Computed values

HgZn3S4 (#156), under biaxial strain of +2% in the (0001) plane by GGA-PBEsol => reciprocal of the direction-averaged inverse hole effective mass 0.368 mₑ, E_strain 6.335 meV/atom, average in-plane stress (tensile positive) 2.415 GPa
ScTlF6 (#148), constrained to the InTlF6 lattice by GGA-PBEsol (remark: doubtful) => reciprocal of the direction-averaged inverse hole effective mass 5.927 mₑ
Y4AlIn3O12 (#2) by GGA-PBEsol (remark: doubtful) => reciprocal of the direction-averaged inverse hole effective mass 1.537 mₑ
Cu4CdSi2S7 (#5) by mBJ (remark: doubtful) => reciprocal of the direction-averaged inverse hole effective mass 1.054 mₑ
GaAlAs2 (P3m1) by LDA => reciprocal of the direction-averaged inverse hole effective mass 0.148 mₑ
chalcopyrite-type CuPN2, +1.6% (100) biaxial strain, out-of-plane dimension fixed by GLLB-SC (remark: doubtful) => reciprocal of the direction-averaged inverse hole effective mass 1.824 mₑ
CsInZnSe2 (#67) by r²SCAN+D4 (remark: doubtful) => reciprocal of the direction-averaged inverse hole effective mass 0.143 mₑ
Hg3SbI3 (#6) by TASK => reciprocal of the direction-averaged inverse hole effective mass 0.111 mₑ
wolframite indium orthoniobate, under biaxial strain of -2% in the (001) plane by r²SCAN (remark: doubtful) => reciprocal of the direction-averaged inverse hole effective mass 1.965 mₑ
Y2InGa2N5 (I4mm) by GGA-PBEsol (remark: doubtful) => reciprocal of the direction-averaged inverse hole effective mass 0.837 mₑ
K3WO4F (P-43m) by optB88-vdW (remark: doubtful) => reciprocal of the direction-averaged inverse hole effective mass 6.452 mₑ
Al3InS4F4 (P3m1) by r²SCAN+rVV10 => reciprocal of the direction-averaged inverse hole effective mass 2.160 mₑ
C6H10Cl4N4Ni (P-1) by HSE06+D3(BJ) (remark: doubtful) => reciprocal of the direction-averaged inverse hole effective mass 4.944 mₑ
Li2Al2SeTe3 (#5) by GGA-PBEsol (remark: doubtful) => reciprocal of the direction-averaged inverse hole effective mass 0.450 mₑ
Li2CdSiS2Se2 (#6) by LDA => reciprocal of the direction-averaged inverse hole effective mass 0.807 mₑ
CdHgZn4S6 (#156) by r²SCAN => reciprocal of the direction-averaged inverse hole effective mass 0.563 mₑ
lithium hexafluoroplumbate(IV) (#146) by GGA-PBEsol (remark: doubtful) => reciprocal of the direction-averaged inverse hole effective mass 5.388 mₑ
SrLa2Te2F4 (I4/mmm) by GGA-PBEsol => reciprocal of the direction-averaged inverse hole effective mass 0.413 mₑ, Hill-averaged shear modulus GH 40.42 GPa, Hill-averaged Young's modulus 102.7 GPa, C11 125.4 GPa, C12 52.88 GPa
MgHg2Te3 (#36) by r²SCAN => reciprocal of the direction-averaged inverse hole effective mass 0.192 mₑ
LuSiO (#166) by GGA-PBEsol => reciprocal of the direction-averaged inverse hole effective mass 0.543 mₑ
Ge2N2O (#36) by LDA (remark: doubtful) => reciprocal of the direction-averaged inverse hole effective mass 1.492 mₑ
C26H18N4Ni (#36), at a pressure of 3 GPa by LDA (remark: doubtful) => reciprocal of the direction-averaged inverse hole effective mass 2.001 mₑ
CsMg2Cd2As3 (#99) by WC => reciprocal of the direction-averaged inverse hole effective mass 0.345 mₑ, total-energy difference E − E_P-4m2 15.81 meV/atom
Y2S2Se (#71), constrained to the Bi2S2Se lattice by LDA (remark: doubtful) => reciprocal of the direction-averaged inverse hole effective mass 0.398 mₑ